Computed values

Ge (germanium), fluorine interstitial complexed with the hydrogen interstitial (F(i)–H(i)), at the measured lattice, charge 0 by DFT-r2SCAN (remark: such values missed their lab check; one k-point can split like atoms by about 0.3 eV) -> defect-induced change in the 2p binding energy of one germanium atom 0.0 Å from the center of the defect (initial-state model, relative to the perfect crystal) 0.19 eV, ΔEB(Ge 2p) relative to the perfect crystal (initial state, mean of 3 atoms 2.4 Å from the defect centre) -0.09 eV, defect-induced change in the 2p binding energy of one germanium atom 3.4 Å from the center of the defect (initial-state model, relative to the perfect crystal) 0.03 eV, ΔEB(Ge 2p) relative to the perfect crystal (initial state, mean of 3 atoms 3.6 Å from the defect centre) -0.08 eV, ΔEB(Ge 2p) relative to the perfect crystal (initial state, mean of 3 atoms 4.2 Å from the defect centre) -0.10 eV, ΔEB(Ge 2p) relative to the perfect crystal (initial state, mean of 3 atoms 4.6 Å from the defect centre) 0.05 eV